{"compound": "Y6BiSe5", "space_group": "C2/m", "system": "(010) facet, 18.4 Å thick layer", "method": "BEEF-vdW", "calculated electronic band gap [eV]": 0.00}
{"compound": "ordered Ga0.2Al0.8P0.2As0.8", "space_group": "Imm2", "system": "(100) facet, 8.0 Å thick layer", "method": "hybrid DFT (HSE06)", "calculated lowest direct bandgap [eV]": 1.926}
{"compound": "YPdNiIn", "system": "slab cut parallel to the (110) plane, thickness ≈ 9 Å, Pb substituted for the outermost In", "method": "hybrid DFT (HSE06)", "density of electronic states g(E) within roughly 0.2 eV on either side of the Fermi level [states/eV per atom]": 0.481}
{"compound": "TlInSc2O4", "space_group": "Cm", "method": "SevenNet-l3i5+D3(BJ) (machine-learned potential)", "mixing enthalpy with respect to Ima2 TlScO2 and Ima2 InScO2 [meV per atom]": -2.963}